Formula; Symmetry; Case; Functional; Remark; Result
In2CoNiSb2; R3m; -; BEEF-vdW; -; computed energy gap 0.00 eV
In3Mg; Pm-3m, cubic; -; DFT (PBEsol); -; "density of states within about 0.4 eV of the Fermi energy 0.400 states/eV per atom; Hill shear modulus 7.81 GPa; Young's modulus (Voigt–Reuss–Hill average) 22.15 GPa; C11 58.36 GPa; C12 38.48 GPa; C44 6.64 GPa"
SeV; P63/mmc, hexagonal; +1.6% uniaxial strain along [1-100]; DFT (PBEsol); not the ground state; "density of states within about 0.2 eV of the Fermi energy 0.928 states/eV per atom; mean Fermi velocity ⟨vF⟩ 2.216 10⁵ m/s; spin polarization around the Fermi energy 44.62 %; largest single-site spin moment (m_max) 1.740 μ_B; strain energy per atom 0.693 meV/atom; uniaxial stress (tension positive) 1.132 GPa"
NSc6Sn2; P-3m1, trigonal; -; SevenNet-0 (machine-learned potential); -; cell volume per atom 20.0 Å^3/atom
AlBrO; Pmmn, orthorhombic; -; evGW@r²SCAN; -; computed energy gap 7.72 eV
NbPd2; Immm, orthorhombic; +2.4% biaxial strain in the (001) plane; hybrid DFT (HSE06); -; computed energy gap 0.00 eV
S6SnTaTi; R3, rhombohedral; -; rVV10; -; "C33 39.31 GPa; C44 10.56 GPa; Hill-averaged Poisson ratio 0.245"
Bi2OPb4; I4/mmm, tetragonal; -; MACE-MPA-0 (machine-learned potential); -; cell volume per atom 30.0 Å^3/atom